## CoTiNb₂O₈ (cobalt titanium niobium oxide) in C2, #5
r²SCAN+U results
maximum local magnetic moment: 2.60 Bohr magnetons
μ_0M_s: 0.00 T
magnetic energy difference ΔE = E_other − E_FM (lowest-energy other order): -4 meV per magnetic atom

## Mg₃Sb₂ (magnesium antimonide) in I-42d, #122, temperature: 300, bands: hse06, carriers: electrons, doping: 19
strained cells' stresses (r²SCAN+rVV10) results
longitudinal modulus used as AMSET input: 71 GPa

## TlScSe₂ (thallium scandium selenide) in P6₃/mmc, #194
HSE06 hybrid DFT results
calculated direct band gap: 2.10 eV

## TlGa5Te8 in I-4m2
HSE06 hybrid DFT results
calculated direct band gap: 1.17 eV

## CsSnBi in Cmc21, (112) surface
r2SCAN meta-GGA results
surface energy γ: 0.16 J/m^2

## Rb₇NbBi₂Sb₂ (rubidium niobium bismuth antimonide) in P2₁, #4
r²SCAN+rVV10 results
elastic shear modulus: 6 GPa
Young's modulus E: 15 GPa

## K₂NiF₆ (potassium nickel fluoride) in P6₃mc, #186, temperature: 300
r2SCAN meta-GGA results
r2SCAN Boltzmann-transport lattice thermal conductivity κ_l along the best-conducting direction at room temperature: 1.00 W/(m K)
isotropic average of the lattice thermal conductivity tensor at room temperature without isotopic disorder (phonon Boltzmann equation, r2SCAN meta-GGA): 0.94 W/(m K)
4ph scattering rate Γ_4ph normalised by the total rate for heat-carrying modes at room temperature (BTE with r2SCAN force constants): 20.0 %
κ-weighted median phonon MFP (r2SCAN, BTE, 300 K): 6.5 nm
r2SCAN-BTE κ_l ∥ a at room temperature: 1.00 W/(m K)
lattice contribution to the thermal conductivity along b at room temperature (Boltzmann transport, r2SCAN meta-GGA): 1.00 W/(m K)

## HgBS in P-3m1, #164
r²SCAN+rVV10 results
intraband plasma frequency for b-axis polarisation: 3.92 eV
plasma frequency ω_p along c: 0.04 eV
largest principal value of the plasma frequency tensor: 3.92 eV

## CdTe₂ (cadmium telluride) in Pbca, #61, temperature: 600, bands: hse06, carriers: holes, doping: 19
derived from AMSET without the carriers' screening of phonons (r²SCAN's bands fitted to HSE06's, with spin-orbit coupling), and from the phonons' Boltzmann equation (r²SCAN+rVV10) results
dimensionless figure of merit at 600 K, optimized over hole concentration, with the phonon thermal conductivity scaled from 300 K: 1.62

## PdV2Se6 in C2/m, (40-3) surface
r²SCAN+rVV10 results
surface energy γ: 0.27 J/m^2

## baddeleyite-type TiO2 in P21/c, (101) surface
r2SCAN meta-GGA results
surface energy γ: 1.11 J/m^2
measured: TiO2 (rutile, P42/mnm): mean surface energy 2.2 J/m² (anhydrous surface)

## delafossite CuInO2 in R-3m, temperature: 300
HSE06 hybrid DFT results
largest eigenvalue of the κ_l tensor at room temperature (HSE06 + BTE): 41.92 W/(m K)
average isotopically pure lattice thermal conductivity at room temperature (BTE, HSE06): 32.55 W/(m K)
HSE06-BTE ratio of four-phonon to total scattering for heat-conducting modes at room temperature: 8.0 %
phonon mean free path at 50% cumulative lattice thermal conductivity at room temperature (BTE, HSE06): 183.8 nm
300 K lattice thermal conductivity (LTC) along a from the Peierls–Boltzmann equation using HSE06: 26.83 W/(m K)
lattice thermal conductivity κ_b at room temperature from HSE06 BTE calculations: 26.83 W/(m K)